When GaAl5As6 in No. 21 is calculated with r²SCAN, the shear modulus (Hill average) is 45.49 GPa, the Young's modulus (Hill average) is 113.7 GPa, the Poisson's ratio (Hill average) is 0.250, the Vickers hardness (empirical estimate) is 6.868 GPa and the longitudinal speed of sound in a polycrystal is 5.868 km/s.